DFT results

Crystal	Symmetry	System	Theory	Remark	Result
CaTl2GeSe4	No. 121	-	DFT-PBEsol	-	average volume per atom 26.8 Å^3/atom
Heusler TiFe2Sn	No. 225	shear strain of +1.8% between the [001] and [110] directions	DFT-HSE06	-	nearest-neighbor distance averaged over all atoms 2.559 Å; minimum distance from Fe to its nearest neighbors 2.556 Å; distance from iron to the furthest atom in its first coordination sphere 2.610 Å
Ca2MgN2	No. 12	-	DFT-HSE06	-	minimum distance from Ca to its nearest neighbors 2.324 Å; distance from calcium to the furthest atom in its first coordination sphere 3.029 Å
ScZrRh2	No. 225	-	SCAN	doubtful: it includes the strain energy of another functional's geometry	ΔE_f -1.02 eV/atom
In4SbBi3	P-43m	-	rSCAN	-	ΔE_f -0.12 eV/atom
CaPtIn2	No. 63	-	DFT-PBEsol	-	mean density of states in a window of roughly ±0.4 eV centred on E_F 0.404 states/eV per atom
ordered Ga0.5Al0.5N	No. 59	ε_biax = -3% in the (100) plane	DFT-HSE06	-	calculated band gap E_g 3.65 eV
GeHfO4	Cmmm	-	MS2	-	directionally averaged hole effective mass (harmonic mean) 1.695 m0
Ti4MoIr3	No. 139	-	DFT-r2SCAN	-	average volume per atom 14.9 Å^3/atom
BaSnF6	No. 166	-	SevenNet-l3i5 (machine-learned potential)	-	average volume per atom 15.9 Å^3/atom
ZrFe4Pd	No. 216	-	MS1	-	average volume per atom 13.6 Å^3/atom
SbSO	No. 139	ε_[110] = -2%, uniaxial	DFT-r2SCAN	-	avg. transverse strain ε_T 0.459 %
SrMg2Sn2	I4/mmm	-	r²SCAN-L	-	mean density of states in a window of roughly ±0.2 eV centred on E_F 0.311 states/eV per atom
CaRu2C2	No. 70	-	DFT-r2SCAN	-	intrinsic resistivity at 300 K 30.7 μΩ cm
Ra2SrSe3	No. 71	-	DFT-HSE06	-	calculated band gap E_g 2.99 eV
BeZn3Te4	P3m1	-	DFT-r2SCAN	-	frequency of the lowest Γ-point optical mode (negative values denote imaginary frequencies) 37.18 cm^-1; lattice thermal conductivity at 300 K, averaged over x, y and z 15.67 W m-1 K-1; in-plane (⊥ c) lattice thermal conductivity at 300 K 16.71 W m-1 K-1; phonon thermal conductivity along the c-axis at 300 K 13.60 W m-1 K-1; κ_l,avg (300 K, no isotope scattering) 16.35 W m-1 K-1
K2CuI	Cmcm	-	DFT-r2SCAN	-	frequency of the lowest Γ-point optical mode (negative values denote imaginary frequencies) 19.31 cm^-1
BaFeO3	No. 221	ε_biax = -1.5% in the (001) plane	PET-OMat-S (machine-learned potential)	without LO-TO splitting	highest Γ-point phonon frequency 455 cm^-1
TiTa2Nb2	C2/m	-	DFT-HSE06	-	ΔE_f 0.03 eV/atom
TaNbAg	No. 129	-	DFT-HSE06	-	ΔE_f 0.13 eV/atom
Al3B4N7	No. 160	pressurized to 5 GPa	PET-OMat-S (machine-learned potential)	-	average volume per atom 7.8 Å^3/atom
Cd3In2GaP3Se3	No. 8	pressurized to 1 GPa	DFT (LDA)	-	average volume per atom 24.7 Å^3/atom
Mo2IrSi3	No. 123	-	SCAN	-	average volume per atom 13.3 Å^3/atom
PuCl3	No. 176	-	PBEsol+SOC	doubtful	mean density of states in a window of roughly ±0.2 eV centred on E_F 1.963 states/eV per atom
ordered BeMg0.5Hg0.5Se2	No. 82	cell parameters taken from Be2CdHgSe4	DFT-r2SCAN	-	nearest-neighbor distance averaged over all atoms 2.358 Å; average distance from the Mg site to its 4 nearest neighbors 2.590 Å
MgSiS3	No. 148	-	HSE06+D3	-	average volume per atom 17.3 Å^3/atom
Ti3GeO8	No. 47	-	DFT-HSE06	-	calculated minimum direct band gap 3.116 eV
HfSSe	No. 156	-4.5% biaxial (0001) strain at constant perpendicular cell length	r²SCAN+D3(BJ)	-	calculated band gap E_g 0.27 eV
Hg5S2SeTe2	I-4m2	-	Stillinger-Weber (force field)	-	average volume per atom 28.9 Å^3/atom
ordered Hg0.2Zn0.8S0.2Te0.8	No. 82	-	DFT-r2SCAN	-	electron effective mass 0.10 m0
TeSe2	No. 5	ε_[010] = -1.6%, uniaxial	optB86b-vdW	doubtful: it relaxed to a cell whose proportions differ from the given one's by over 8%; without LO-TO splitting	highest Γ-point phonon frequency 169 cm^-1
ZnAlBO4	No. 82	+1.6% biaxial (001) strain at constant perpendicular cell length	vdW-DF3-opt1	-	elastic strain energy 4.976 meV atom⁻¹; average in-plane stress (tensile positive) 5.329 GPa